Computed values

## neutral In–As bond hydrolysis in In(OH)$_2$(H$_2$O)–AsH$_2$ (InAs cluster model) in water, 6 further explicit waters, in pure water, hydrolysis
ωB97M-V/C-PCM//B3LYP-D4 results
remark: this method missed its lab check; the change with temperature is unreliable; the metal has fewer neighbors than in many solids, so may react far more easily than its film; the metal may hold too few waters; ωB97M-V's barriers on metals are below measured ones
log10 of the Eyring rate constant per bond (s⁻¹) in pure water at 80 °C: -6.8
log10 of the Eyring rate constant per bond (s⁻¹) in pure water at 160 °C: -3.3

## α-cristobalite SiO2(101) with 4.9 single silanols per nm², band of the rock of CH3 bonded to Al (mixed with the motion of the slab's own bonds; 3 modes per cell) at the reacting site after the step O-SiMe3* + AlMe3 → O-AlMe2* + SiMe4 (earlier: SiMe3(NMe2) binds at O-H and loses NMe2 as HNMe2), 1.6 nm² cell
DFT-PBEsol results
remark: such values missed their lab check in r2SCAN+rVV10; the product may have lower forms; less sure, as it couples to atoms that were held
intensity-weighted centroid of the harmonic frequencies: 597 1/cm

## breakdown of Ru(CH$_2$CHCHCH$_2$)(CO)$_3$ already adsorbed on ruthenium (0001) into Ru(CH$_2$CHCHCH$_2$)(CO)$_2$* and CO*
harmonic transition-state theory on RPBE//rev-vdW-DF2 results
remark: a ligand is bound by another atom than usual
log10 of the forward rate constant in s⁻¹ at 200 °C: 7.0
log10 of the forward rate constant in s⁻¹ at 300 °C: 8.3
log10 of the forward rate constant in s⁻¹ at 400 °C: 9.1

## bulk GaSb (F-43m) in which 1.56% of the antimony sites are occupied by germanium (impurity density 2.7×10²⁰ cm⁻³), periodic array of neutral dopants, at the undoped r2SCAN+rVV10 lattice, no spin-orbit coupling
DFT-r2SCAN results
remark: not checked against measurements
free holes per dopant: 1

## short-circuited MoN/wz-Zn$_{0.67}$Mg$_{0.33}$O/MoN heterostructure (N-terminated electrodes, all layers (0001)-oriented), 8 cation planes thick, ordered alloy with zigzag chains of the rarer cation, NiAs-type MoN strained to fit the film, abrupt single-domain model
PBEsol with a finer k-mesh on r²SCAN+rVV10 geometries results
remark: the same calculation in r2SCAN+rVV10 missed its lab check; an electrode reconstructed; carriers spilled into the film in r2SCAN+rVV10, so barriers and fields reflect a pinned band edge, not the interface; includes any change in the interface's bonding
electron barrier change ΔΦ$_n$ upon polarization switching (away from the electrode minus toward it): 0.56 eV

## *CH$_3$NH$_2$ → *CH$_3$NH + *H on Ni$_2$Al$_3$(10$\bar{1}$1) (Al-terminated)
r²SCAN+rVV10//rev-vdW-DF2 results
remark: the same calculation in rev-vdW-DF2 missed its lab check
reaction barrier measured from the adsorbed reactant: 0.93 eV
transition-state level on the energy profile, with the gas-phase reactant as zero: -0.49 eV

## orthorhombic ZrO$_2$ (space group Pbca, antipolar), clamped to the polar phase's (011) plane at -1% biaxial strain, in its own lowest orientation
HSE06 on r²SCAN+rVV10 geometries results
remark: not checked against measurements
offset of the highest occupied level from that of the polar Pca2_1 film, aligned at the anions: -0.14 eV
CBO with respect to the polar Pca21 film, aligned at the anions: -0.18 eV

## W(110) (clean surface), C atom (bonded to 2 O and C, and to W of the surface) of intact adsorbed CF3COOH, coverage 0.88 per nm²
r²SCAN ΔSCF on r²SCAN+rVV10 geometries results
remark: not checked against measurements
E$_B$(C 1s) + Φ(adsorbate-free surface) − E$_B$(C 1s, C bonded to 2 O and C in CF$_3$COOH gas): -4.65 eV
C 1s core-level shift in the initial-state approximation (referenced to C bonded to 2 O and C in gas-phase CF$_3$COOH, with the pre-adsorption work function added): -0.80 eV
screening contribution to the C 1s binding energy shift with respect to C bound to 2 O and C in gaseous CF$_3$COOH (adsorbate-free surface work function added): -3.85 eV

## bare silicon (111) in the adatom and rest-atom (2×2) reconstruction, C atom (in CH3; bonded to 3 H, and to Si of the surface) of reacted AlMe3 (split into C2H6Al (on Si) and CH3 (on Si)), coverage 0.65 per nm²
HSE06 ΔSCF on r²SCAN+rVV10 geometries results
remark: its lab check passed, but had no case like this; the real surface's full reconstruction is left out; other products may be lower
C 1s core-level binding energy (CLBE, from the surface's pre-adsorption vacuum level, aligned to one measured peak): 288.52 eV

## a-HfO$_2$-coated a-InGaZn$_4$O$_7$, O atom (bonded to 3 Hf at 2.03 to 2.19 Å; 3.1 Å from the defect's centre; 3.4 Å into the amorphous HfO2 from the interface) at an O vacancy with added H (charge +3; 5.1 Å into the amorphous HfO2 from the interface) in a stack
HSE06 ΔSCF results
remark: atoms' shifts narrowly missed their lab check; one small model of the interface; includes a wider rearrangement of the stack; atoms move off their sites; the passivant doesn't stay bonded at the defect; the defect has rebonded away from its first site
O 1s core-electron binding energy shift (ΔCEBE), zeroed at the interior average of the amorphous HfO$_2$ film without the defect: 0.66 eV

## amorphous phase of InGaZnO$_4$ (270 K/ps quench), In atom (bonded to 5 O; to 6 O without the defect; 2.29 Å from the defect) at an O vacancy with one H 2.3 Å away (charge -1; as H on metal; the missing O was bonded to 2 In and 2 Zn; the metals nearest to the vacant site are Zn at 1.6 Å, In at 1.8 Å, Zn at 1.9 Å, In at 2.3 Å and Ga at 3.4 Å)
HSE06 on r²SCAN geometries results
remark: such values missed their lab check, which had only other elements; a learned potential made the glass; it may ionize in a larger cell; metals trap two of the electrons, and in HSE06 such forms are almost never as stable as charge +1
¹¹⁵In C_Q: 256 MHz

## Cu(111) (clean surface), N atom (bonded to 2 C and Si, and to Cu of the surface; one of 2 alike) of intact adsorbed SiMe(NMe2)3, coverage 1.14 per nm²
r²SCAN ΔSCF on r²SCAN+rVV10 geometries results
remark: its lab check passed, but had no case like this; the hole is probably overscreened in this small cell
N 1s core-level binding energy relative to E$_F$ (calibrated against one experimental peak): 399.37 eV